Calculated properties

We ran PBEsol on HSE06 geometries on V_O in m-ZrO2 (charge -1, spin 1/2, on the O site with 4 Zr at a mean 2.21 Å, about C1 symmetry, nucleus: O with 3 Zr at 2.05 to 2.14 Å, 5.2 Å from the atom with the most spin) and found that its Fermi contact hyperfine coupling a_iso of ¹⁷O is -4.15 MHz, its anisotropic ¹⁷O hyperfine coupling constant b (A∥ = a + 2b) is -0.52 MHz, its ¹⁷O nuclear quadrupole coupling e²Qq/h is -0.69 MHz and its Voronoi spin population of the atom is 0.005 electrons.
When Al_Sn in rutile SnO2 (charge 0, spin 1/2, about C2v symmetry, nucleus: O with 1 Al at 1.95 Å and 2 Sn at 2.06 to 2.07 Å, 2.74 Å from the atom with the most spin, mean of 4 alike) is calculated with PBEsol on HSE06 geometries, the Fermi contact hyperfine coupling a_iso of ¹⁷O is -2.70 MHz, the anisotropic ¹⁷O hyperfine coupling constant b (A∥ = a + 2b) is -9.56 MHz, the ¹⁷O nuclear quadrupole coupling e²Qq/h is 4.74 MHz and the Voronoi spin population of the atom is 0.061 electrons.
When Ni_Hf in monoclinic HfO2 (space group #14) (charge 0, spin 1, about C1 symmetry, nucleus: O with 1 Ni at 2.18 Å and 2 Hf at 2.21 to 2.25 Å, 2.18 Å from the atom with the most spin) is calculated with r2SCAN on HSE06 geometries (remark: the ground state is unsure; in a test radical the isotropic part was over 25% off the all-electron value), the Fermi contact hyperfine coupling a_iso of ¹⁷O is -74.1 MHz and the anisotropic ¹⁷O hyperfine coupling constant b (A∥ = a + 2b) is -58.3 MHz.
When interstitial O next to interstitial O in α-Al2O3 (space group R-3c) (charge +1, spin 1/2, about C1 symmetry, nucleus: O with 1 O at 1.33 Å and 2 Al at 1.82 to 2.16 Å, 1.33 Å from the atom with the most spin) is calculated with PBEsol on HSE06 geometries, the Fermi contact hyperfine coupling a_iso of ¹⁷O is -11.2 MHz, the anisotropic ¹⁷O hyperfine coupling constant b (A∥ = a + 2b) is -43.8 MHz, the ¹⁷O nuclear quadrupole coupling e²Qq/h is -14.7 MHz and the Voronoi spin population of the atom is 0.239 electrons.